{"formula": "am-HfO₂ with 6.7 F per nm² of surface", "case": "etch step HF(g) → F (on 1 Hf) + H (on 1 O) (HF splitting its H-F bond, starting over Hf and O), cell area 1.19 nm²", "xc": "HSE06-D3(BJ)//r²SCAN+rVV10", "remark": "not checked against measurements; one patch of a glass that a learned potential made; the surface is metastable, as it has a lower form", "E_ads before reaction (negative = bound) [eV]": -0.51, "reaction energy from the separated reactants to the product [eV]": -1.13, "ΔE of the same dissociation (separated reactants → most stable product found, not necessarily bonded as written) [eV]": -1.16}
{"formula": "(101) surface of α-cristobalite SiO₂ with a single-silanol density of 4.9 nm⁻²", "case": "etch step (*NH)(*O)2SiF + CH3F(g) → (*NH)(*O)SiF2 + *OCH3 (CH3F breaking the Si-O back bond; NH in place of one of the site's O neighbours), in-plane cell area of 1.63 nm²", "xc": "HSE06-D3(BJ)//r²SCAN+rVV10 with a CCSD(T) cluster correction", "remark": "not checked against measurements", "adsorption energy E_ads before reaction (negative = exothermic) [eV]": -0.41, "reaction energy from separated reactants to product [eV]": 1.06}
{"formula": "(2×1) Si(100) with one fluorine atom chemisorbed on each atom of the surface dimers", "case": "etch step (*Ge)(*Si)SiF2 + HF(g) → (*Ge)SiF3 + *SiH (HF breaking the Si-Si back bond; once the site has reacted with 1 F2; Ge in place of one of the site's Si neighbours), in-plane cell area of 1.18 nm²", "xc": "r²SCAN+rVV10", "remark": "not checked against measurements", "adsorption energy E_ads before reaction (negative = exothermic) [eV]": -0.38, "reaction energy from separated reactants to product [eV]": -1.30}
{"formula": "H/Ge(001)-(2×1), H-covered everywhere but the reaction site", "case": "reaction SiH3CH3(g) → SiH3* + CH3* (dissociative adsorption) at the two atoms of one dimer (bare Ge and bare Ge), surface supercell of 2.56 nm²", "xc": "rev-vdW-DF2//r²SCAN+rVV10", "remark": "not checked against measurements", "E_ads before reaction (negative = bound) [eV]": -0.44, "reaction energy relative to the separated reactants [eV]": -1.21}
{"formula": "β2(2×4) GaAs (001) slab with an otherwise bare surface", "case": "reaction PH3(g) + CH3* → PH2* + CH4(g) (exchange with a surface group; the molecule's H atom bonds to the surface group's C atom, and the rest of the molecule stays on the surface) at a surface Ga atom at the trench's edge, H on an adjacent As, 2.55 nm² surface cell", "xc": "r²SCAN+rVV10", "remark": "not checked against measurements", "E_ads before reaction (negative = bound) [eV]": -0.81, "reaction energy from separated reactants to separated products [eV]": -0.10, "pre-desorption reaction energy, from separated reactants to adsorbed products [eV]": -0.35, "desorption energy of the gas-phase product [eV]": 0.25}
{"formula": "hydroxylated α-Al2O3(0001), with 15.3 bridging OH per nm²", "case": "reaction O-H* + RuCp2 → O-Ru(C5H5)* + CpH (first ligand exchange), 1.37 nm² cell", "xc": "ωB97M-V//r²SCAN+rVV10", "remark": "not checked against measurements", "E_ads before reaction (negative = bound) [eV]": -0.88, "reaction energy from separated reactants to separated products [eV]": 1.73, "reaction energy for the lowest-energy site found, between separated reactants and separated products [eV]": 1.47, "pre-desorption reaction energy, from separated reactants to adsorbed products [eV]": 2.70}
{"formula": "Si₀.₅Ge₀.₅(100)-(2×1) with one H per dimer atom", "case": "etch step (*Ge)2(*SiH)GeH + HCl(g) → (*Ge)2GeHCl + *SiH2 (HCl breaking the Ge-Si dimer bond), cell area 1.22 nm²", "xc": "r²SCAN+rVV10", "remark": "not checked against measurements; one random arrangement of the alloy", "E_ads before reaction (negative = bound) [eV]": -0.15, "reaction energy from the separated reactants to the product [eV]": -0.71}
{"formula": "β-Si₃N₄(0001) with mixed NH₂ (6.0 per nm²) and NH (6.0 per nm²) termination", "case": "reaction N-AlEt2* + NH3 → N-AlEt(NH2)* + C2H6 (co-reactant's ligand exchange; following N-H* + AlEt3 → N-AlEt2* + C2H6; the grafted Al is bonded to one N and two NH2 of the surface), surface supercell of 1.50 nm²", "xc": "r²SCAN+rVV10", "remark": "not checked against measurements", "E_ads before reaction (negative = bound) [eV]": -0.35, "reaction energy from separated reactants to separated products [eV]": -1.02, "reaction energy for the lowest-energy site found, between separated reactants and separated products [eV]": -1.25, "pre-desorption reaction energy, from separated reactants to adsorbed products [eV]": -1.26, "desorption energy of the gas-phase product [eV]": 0.24}
{"formula": "bare bixbyite In2O3(111)", "case": "ligand transfer O* + Htfac → O-H* + tfac* (tfac = trifluoroacetylacetonate), which hands tfac to a top In atom (originally bonded to 5 O), 1.78 nm² cell", "xc": "r²SCAN+rVV10", "remark": "not checked against measurements", "E_ads before reaction (negative = bound) [eV]": -1.39, "reaction energy from the separated reactants to the product [eV]": -1.58, "reaction energy (from the separated reactants to the product, in the surface's lowest form found) [eV]": -2.27}
{"formula": "4H-SiC(0001̄) with all other sites capped by H", "case": "reaction SiH2Cl2(g) → SiHCl2* + H* (dissociative adsorption) at two neighbouring top atoms (bare C and bare C), surface supercell of 0.98 nm²", "xc": "RPBE//r²SCAN+rVV10", "remark": "not checked against measurements", "E_ads before reaction (negative = bound) [eV]": 0.17, "reaction energy relative to the separated reactants [eV]": -3.49}
{"formula": "bare monoclinic ZrO2(-111)", "case": "reaction HfCl4 → HfCl3* + Cl* (dissociative adsorption), 1.33 nm² cell", "xc": "r²SCAN+rVV10", "remark": "not checked against measurements", "E_ads before reaction (negative = bound) [eV]": -3.42, "reaction energy relative to the separated reactants [eV]": -3.05, "reaction energy relative to the separated reactants, product at the best site found [eV]": -3.41}
{"formula": "fluorinated anatase TiO2(101), with 10.3 F per nm²", "case": "ligand transfer F* + SiCl4 → Cl* + SiFCl3, which hands Cl to a top Ti atom (originally bonded to 4 O and 2 F), 1.16 nm² cell", "xc": "RPBE//r²SCAN+rVV10", "remark": "not checked against measurements", "E_ads before reaction (negative = bound) [eV]": 0.25, "reaction energy from the separated reactants to the separated products [eV]": -0.15, "energy of the adsorbed product state with respect to the separated reactants [eV]": 0.15, "desorption energy of the volatile product [eV]": -0.29}